First-principles data

At the r2SCAN level, Sc$_2$ZrPd (P4/mmm) (+1% isotropic strain within the (001) plane) shows a lattice constant a of 3.354 Å, a lattice constant c of 7.460 Å, a density of 5.691 g/cm³, a mean distance to the nearest neighbour of 2.940 Å, a shortest distance from Zr to its first shell of neighbours of 3.195 Å and a longest distance from Zr to its first shell of neighbours of 3.354 Å. According to r2SCAN, Mg7Se5Te2 (R3m) (-1% uniaxial strain along [11-20]) has a lattice constant a of 4.305 Å, a lattice constant c of 74.08 Å, a density of 3.462 g/cm³, a mean distance to the nearest neighbour of 2.597 Å, a shortest distance from Mg to its first shell of neighbours of 2.570 Å and a longest distance from Mg to its first shell of neighbours of 2.788 Å. According to HSE06+D3, Ga$_3$AlTeSe$_3$ (P3m1) (+1.5% isotropic strain within the (0001) plane) has a lattice constant a of 3.895 Å, a lattice constant c of 33.09 Å, a density of 4.589 g/cm³, a mean distance to the nearest neighbour of 2.500 Å, a shortest distance from Al to its first shell of neighbours of 2.486 Å and a longest distance from Al to its first shell of neighbours of 2.617 Å. At the HSE06+D3 level, C$_6$H$_4$F$_8$N$_2$O$_6$ (P$\bar{1}$) (-0.8% isotropic strain within the (100) plane) shows a lattice constant a of 5.026 Å, a lattice constant b of 6.277 Å, a lattice constant c of 8.945 Å, a density of 2.112 g/cm³, a mean distance to the nearest neighbour of 1.259 Å and a shortest distance from O to its first shell of neighbours of 1.198 Å. According to r2SCAN, PtPd2Tl (P4/mmm) has a lattice constant a of 4.112 Å, a lattice constant c of 3.950 Å, a density of 15.22 g/cm³, a mean distance to the nearest neighbour of 2.851 Å, a shortest distance from Pd to its first shell of neighbours of 2.851 Å and a longest distance from Pd to its first shell of neighbours of 2.908 Å. At the r2SCAN level, LaFeCN (P4/nmm) (under 20 GPa) shows a lattice constant a of 3.530 Å, a lattice constant c of 7.180 Å, a density of 8.194 g/cm³, a mean distance to the nearest neighbour of 1.842 Å, a shortest distance from Fe to its first shell of neighbours of 2.007 Å and a longest distance from Fe to its first shell of neighbours of 2.007 Å. At the PBEsol level, Mn$_3$CuAl$_4$ (Pmmm) (+1.2% isotropic strain within the (001) plane) shows a lattice constant a of 2.884 Å, a lattice constant b of 4.226 Å, a lattice constant c of 8.311 Å, a density of 5.514 g/cm³, a mean distance to the nearest neighbour of 2.523 Å and a shortest distance from Cu to its first shell of neighbours of 2.550 Å. According to r2SCAN, MgSc$_2$Ge$_2$ (P4/mbm) has a lattice constant a of 6.966 Å, a lattice constant c of 3.978 Å, a density of 4.463 g/cm³, a mean distance to the nearest neighbour of 2.653 Å, a shortest distance from Mg to its first shell of neighbours of 2.752 Å and a longest distance from Mg to its first shell of neighbours of 2.752 Å. At the r2SCAN level, Mg$_2$Pb$_2$SnSe$_5$ (I4/mmm) (under 4 GPa) shows a lattice constant a of 4.113 Å, a lattice constant c of 28.65 Å, a density of 6.692 g/cm³ and a mean distance to the nearest neighbour of 2.742 Å. At the r2SCAN level, La6SbBi5 (C2/m) (+1.5% uniaxial strain along [100]) shows a lattice constant a of 8.254 Å, a lattice constant b of 14.04 Å, a lattice constant c of 8.091 Å, a density of 7.514 g/cm³, a mean distance to the nearest neighbour of 3.312 Å and a shortest distance from Sb to its first shell of neighbours of 3.299 Å. According to PBEsol, Fe$_{13}$Ge$_3$ (Pm$\bar{3}$m) (-1.5% axial strain in the [111] direction) has a lattice constant a of 5.610 Å, a density of 8.880 g/cm³, a mean distance to the nearest neighbour of 2.394 Å, a shortest distance from Fe to its first shell of neighbours of 2.376 Å, a longest distance from Fe to its first shell of neighbours of 2.461 Å and a mean transverse strain of 0.292 %. Experiment gives unstrained Fe13Ge3 (Pm-3m) a = 5.763 Å. According to r2SCAN, Ni$_3$In$_2$Bi (P6/mmm) (+0.75% isotropic strain within the (0001) plane) has a lattice constant a of 5.347 Å, a lattice constant c of 4.327 Å, a density of 9.529 g/cm³, a mean distance to the nearest neighbour of 2.660 Å, a shortest distance from Bi to its first shell of neighbours of 2.673 Å and a longest distance from Bi to its first shell of neighbours of 2.673 Å.